NaLiAg2HfS4 [P-42m], +1% biaxial strain in the (001) plane; DFT (r2SCAN) (remark: without LO-TO splitting); highest zone-center phonon frequency 441 cm-1
Cd2SSe [I-42d]; hybrid DFT (HSE06) (remark: without LO-TO splitting); highest zone-center phonon frequency 274 cm-1
Sr2PtZn [No. 38]; DFT (LDA); formation energy -0.57 eV/atom
Na2YSbTe4 [No. 10]; GW (G0W0 from r²SCAN); computed band gap 1.59 eV